Calculated properties

## orthorhombic Ag3BrI2 (010) (Imm2, orthorhombic), film thickness 20.2 Å
LDA results
remark: doubtful: it includes the strain energy of another functional's geometry
surface formation energy: 0.13 J/m²

## orthorhombic La3Ga3Ge (010) (Imm2, orthorhombic), film thickness 11.1 Å
SevenNet-0 (machine-learned potential) results
surface formation energy: 0.85 J/m²

## tetragonal PdTeI (001) (P42/mmc, tetragonal), film thickness 11.2 Å
PBEsol results
surface formation energy: 0.18 J/m²

## rhombohedral KTlI2 (11-20) (R-3m, rhombohedral), film thickness 4.9 Å
HSEsol results
remark: doubtful: it includes the strain energy of another functional's geometry
surface formation energy: 0.12 J/m²

## tetragonal CsAgCl2 (100) (P4/nmm, tetragonal), film thickness 9.9 Å
r²SCAN+D3(BJ) results
remark: doubtful: it includes the strain energy of another functional's geometry
surface formation energy: 0.28 J/m²

## tetragonal Mg4Rh5Zn (110) (P4/mmm, tetragonal), film thickness 4.3 Å
rev-vdW-DF2 results
remark: doubtful: it includes the strain energy of another functional's geometry
surface formation energy: 1.59 J/m²

## tetragonal Ir3InAl2 (110) (P4/mmm, tetragonal), film thickness 10.5 Å
MS1 results
remark: doubtful: it includes the strain energy of another functional's geometry
surface formation energy: 2.13 J/m²

## orthorhombic MgNiO3 (100) (Pnma, orthorhombic), film thickness 5.1 Å
r2SCAN results
surface formation energy: 1.51 J/m²

## tetragonal Cu5Zn2Al (100) (I4/mmm, tetragonal), film thickness 3.7 Å
r2SCAN results
surface formation energy: 1.54 J/m²

## rhombohedral LaBiO3 (10-11) (R-3, rhombohedral), film thickness 10.2 Å
SevenNet-l3i5 (machine-learned potential) results
surface formation energy: 0.62 J/m²

## trigonal Sc3Zn2Ga (11-20) (P-3m1, trigonal), film thickness 9.3 Å
PET-MAD-S 1.6 (machine-learned potential) results
surface formation energy: 1.41 J/m²

## monoclinic aluminium niobate (110), film thickness 10.7 Å
PBEsol results
surface formation energy: 0.91 J/m²

## SnHg3S4 (I-42m), (100) surface, 9.0 Å film
r²SCAN+SOC results
remark: doubtful: it includes the strain energy of another functional's geometry
surface formation energy: 0.27 J/m²

## orthorhombic BeGeN2 (100) (Pna21, orthorhombic), film thickness 10.3 Å
PET-MAD-S 1.6 (machine-learned potential) results
surface formation energy: 2.19 J/m²

## LaY5As6 (C2/m), (010) surface, 12.3 Å film
PBEsol results
surface formation energy: 1.48 J/m²

## Sn4SeTe3 (P2/c), (110) surface, 11.1 Å film
optB88-vdW results
remark: doubtful: it includes the strain energy of another functional's geometry
surface formation energy: 0.40 J/m²

## tetragonal Ca2Au2Zn (100) (P4/mbm, tetragonal), film thickness 11.0 Å
LDA results
remark: doubtful: it includes the strain energy of another functional's geometry
surface formation energy: 0.94 J/m²

## hexagonal PdCu2Sn2 (11-20) (P-6m2, hexagonal), film thickness 4.4 Å
PBEsol results
surface formation energy: 0.79 J/m²

## orthorhombic CuSbS (010) (Pnma, orthorhombic), film thickness 5.9 Å
SevenNet-0 (machine-learned potential) results
surface formation energy: 0.23 J/m²

## tetragonal Ta4PtNi (101) (P4/mcc, tetragonal), film thickness 3.9 Å
r²SCAN+rVV10 results
surface formation energy: 3.03 J/m²

## tetragonal KNa2CrO4 (100) (I-42m, tetragonal), film thickness 11.5 Å
PBEsol results
surface formation energy: 0.45 J/m²

## tetragonal TaMo (100) (P4/nmm, tetragonal), film thickness 4.8 Å
vdW-DF3-opt1 results
remark: doubtful: it includes the strain energy of another functional's geometry
surface formation energy: 3.50 J/m²

## YScAl2N4 (R3m), (11-20) surface, 6.2 Å film
r2SCAN results
surface formation energy: 2.01 J/m²

## tetragonal ZrGaSe (100) (P4/nmm, tetragonal), film thickness 9.1 Å
rev-vdW-DF2 results
remark: doubtful: it includes the strain energy of another functional's geometry
surface formation energy: 1.55 J/m²

## tetragonal UBiTe (100) (P4/nmm, tetragonal), film thickness 6.5 Å
PBEsol+D4 results
remark: doubtful: it includes the strain energy of another functional's geometry
surface formation energy: 1.13 J/m²

## monoclinic sodium nickelate (NaNiO2) (P21/c, monoclinic), (010) surface, film thickness 7.5 Å
MACE-MPA-0 (machine-learned potential) results
surface formation energy: 1.23 J/m²

## monoclinic CaLaAgTe3 (010) (P21/m, monoclinic), film thickness 4.3 Å
HSE06 results
remark: doubtful: it includes the strain energy of another functional's geometry
surface formation energy: 0.45 J/m²

## rhombohedral ZrTi6Ge4 (0001) (R-3m, rhombohedral), film thickness 21.1 Å
r²SCAN+SOC results
remark: doubtful: it includes the strain energy of another functional's geometry
surface formation energy: 1.83 J/m²

## monoclinic Sn5Se5S (100) (C2/m, monoclinic), film thickness 18.3 Å
r2SCAN results
surface formation energy: 0.45 J/m²

## tetragonal Ti4RuFe3 (110) (P4/mmm, tetragonal), film thickness 8.4 Å
r²SCAN+rVV10 results
surface formation energy: 3.17 J/m²

## orthorhombic La2YNi (001) (Pnma, orthorhombic), film thickness 9.4 Å
PBEsol results
surface formation energy: 0.94 J/m²

## orthorhombic TiMn2Ga3 (100) (Cmmm, orthorhombic), film thickness 3.8 Å
r2SCAN results
remark: doubtful
surface formation energy: 1.31 J/m²